First-principles data

Formula  Case  Theory  Remark  log10 of the equilibrium fractional coverage by the intact molecule at 250 °C, ignoring reactions
amorphous SiO2 with 4.1 OH per nm²  tetraisopropoxohafnium adsorbed on a full inhibitor layer of bis(dimethylamino)dimethylsilane (bound by SiMe2(NMe2)2 + H* → SiC4H12N* + C2H7N; 2.1 per nm²), less one molecule per cell,, 1.45 nm² cell, gas at 10 Pa  transition-state theory on optB88-vdW//r2SCAN+rVV10  not checked against measurements; crowded by its periodic images; one patch of a glass that a learned potential made; the reference layer relaxed to a lower form; the slab has a lower form; with estimated vibrations  -1.2